Compound, Space group, Functional, Remark, CBM effective mass [m₀]
NaSTl, P4/nmm, DFT (PBEsol), -, 0.25
H₅KMgNa₂, Immm, DFT (PBEsol), -, 0.51
BaBr₆LaNa, P3, DFT (PBEsol), doubtful, 8.62
AgGa₂LiS₄, I4̄2m, DFT (r2SCAN), -, 0.26
Ag₂S₂SiTe₂Zn, C2, vdW-DF-C09, -, 0.13
CsRbS, R3̄m, TASK, -, 0.42
ordered Sc₀.₄In₀.₂Al₀.₄N, R3̄m, SCAN, -, 0.46
AcZn2PAsN3, Cm, DFT (r2SCAN), -, 0.29
AcAs₄CsKLaLi₄, Cm, DFT (r2SCAN), doubtful, 0.58
CuNaS, P4/nmm, DFT (r2SCAN), -, 0.19
O₆SiSn₂Zr, R3, vdW-DF-cx, -, 1.01
AlGa₃N₃P, R3m, DFT (r2SCAN), -, 0.19